{"formula": "NaPd7CdTlB2", "sg": "Pmma, #51", "xc": "DFT (r2SCAN)", "formation energy per atom [eV per atom]": -0.28}
{"formula": "CuS (copper sulfide)", "sg": "R-3m, #166", "xc": "DFT (r2SCAN)", "formation energy per atom [eV per atom]": -0.18, "lab value": "CuS (covellite, P63/mmc): formation enthalpy -53.1 kJ/mol (298.15 K)"}
{"formula": "ZnSnF6", "sg": "Fm-3m", "xc": "r²SCAN+rVV10", "formation energy per atom [eV per atom]": -2.69}
{"formula": "AcTaO4 (actinium tantalum oxide)", "sg": "Pnma, #62", "xc": "hybrid DFT (HSE06)", "formation energy per atom [eV per atom]": -3.35}
{"formula": "Fe2Mo3O12 (iron molybdenum oxide)", "sg": "P-1, #2", "xc": "r²SCAN+U+rVV10", "formation energy per atom [eV per atom]": -1.80, "lab value": "Fe2Mo3O12 (P21/c): formation enthalpy -702 kcal/mol (298 K)"}
{"formula": "Mg6Rh", "sg": "Cmcm", "xc": "DFT (r2SCAN)", "formation energy per atom [eV per atom]": -0.20}
{"formula": "FeIr2Ga2Al", "sg": "P4/nmm", "xc": "DFT (r2SCAN)", "formation energy per atom [eV per atom]": -0.48}
{"formula": "Zr2N2Te", "sg": "P63/mmc, #194", "xc": "DFT (r2SCAN)", "formation energy per atom [eV per atom]": -1.65}
{"formula": "La4IrP2F2", "sg": "R-3m", "xc": "DFT (r2SCAN)", "formation energy per atom [eV per atom]": -2.29}
{"formula": "TiNb2MoO10", "sg": "P21", "xc": "rev-vdW-DF2", "formation energy per atom [eV per atom]": -2.62}
{"formula": "NiGe(BO3)2", "sg": "R-3, #148", "xc": "r²SCAN+U", "formation energy per atom [eV per atom]": -2.17}
{"formula": "Hf6TaIn3C6Bi2", "sg": "P-3m1, #164", "xc": "r²SCAN+rVV10", "formation energy per atom [eV per atom]": -0.76}
{"formula": "Cs8Zn11GeS16", "sg": "P1, #1", "xc": "DFT (r2SCAN)", "formation energy per atom [eV per atom]": -1.11}
{"formula": "YHf2ZrN5 (yttrium hafnium zirconium nitride)", "sg": "Cmcm, #63", "xc": "r²SCANh", "formation energy per atom [eV per atom]": -1.95}
{"formula": "Zn(HF)F2·H2O", "sg": "Cmc21", "xc": "HSE06+D3", "formation energy per atom [eV per atom]": -1.72}
{"formula": "L-SbOF", "sg": "Pnma, #62", "xc": "rev-vdW-DF2", "formation energy per atom [eV per atom]": -1.86}